Calculated properties

Q: What does transition-state theory on optB88-vdW//r2SCAN+rVV10 give for (ethylcyclopentadienyl)(pyrrolyl)ruthenium adsorbed on native oxide of tungsten, modeled as amorphous WO3 with 4.1 OH per nm² (in-plane cell area 1.46 nm²) (remark: not checked against measurements; one patch of a glass that a learned potential made)?
A: The Arrhenius activation energy Ea,des for desorption of the intact molecule, T = 250 °C is 1.49 eV, the common logarithm of k_des in s⁻¹ for the molecularly adsorbed species leaving intact at 150 °C is 1.0, the common logarithm of k_des in s⁻¹ for the molecularly adsorbed species leaving intact at 250 °C is 4.4, the common logarithm of k_des in s⁻¹ for the molecularly adsorbed species leaving intact at 350 °C is 6.7 and the common logarithm of k_des in s⁻¹ for the molecularly adsorbed species leaving intact at 450 °C is 8.3.